Calculated properties

Calculations on the H2SiCO (3 1 0) surface in P4/m, no. 83 with r2SCAN+rVV10 yield a surface energy of 0.1 J/m². As measured, MoO3 (Pnma) has a band gap of 2.9 eV (direct). Calculations on beta-MoO3 in P21/c with r2SCAN+U yield a computed band gap of 2.2 eV. Calculations on Au2SiS3 in P-1 with r2SCAN+rVV10 yield a density of 6.18 g/cm³, an energy above competing phases of 71 meV/atom and a cohesive energy of 3.95 eV/atom. Calculations on KLaSe2 in R-3m, no. 166 with HSE yield a computed band gap of 3.0 eV. Calculations on CuMg2ScTe4 in I-4, no. 82 with r2SCAN+rVV10 yield a bulk modulus of 44 GPa. Calculations on Sc2VO5 in Cmc21, no. 36 with r2SCAN+rVV10 yield a bulk modulus of 175 GPa. With BEEF-vdW, on RPBE's structures, we obtain for the Ni30OsSi9 (2 1 1) surface in I4/m, no. 87 an adsorption energy of N by BEEF-vdW of -0.56 eV, an adsorption energy of O by BEEF-vdW of -0.26 eV and an adsorption energy of N less that of O by BEEF-vdW of -0.29 eV. With r²SCAN, we obtain for GdAg24InRh6F48 in P-1 (remark: the magnetic order is undecided) a magnetic moment of 0.1 μB per atom. With HSE, we obtain for CuMgGa2Si3BN8 in Pc, no. 7 a computed least direct gap of 3.77 eV, a computed band gap with spin-orbit coupling of 3.60 eV, a density of 4.64 g/cm³ and an energy above competing phases of 117 meV/atom. With r2SCAN+rVV10, we obtain for Nb2PdS4 in R-3m, no. 166 (remark: the magnetic order is undecided) a largest atomic moment of 0.16 μB, a magnetisation of 0.01 T, a size of the spin polarisation at Fermi level of 7 % and a lead of parallel spins over the best other order of 0.0 meV per magnetic atom. With r2SCAN+rVV10, we obtain for the LiTi3S6 (0001) surface in P-3m1, no. 164 a surface energy of 0.2 J/m². With r2SCAN+D4, we obtain for Hf2GeTe2 in P63/mmc, no. 194 a density of 8.58 g/cm³, an energy above competing phases of 58 meV/atom and a states at Fermi level of 0.24 per eV per atom.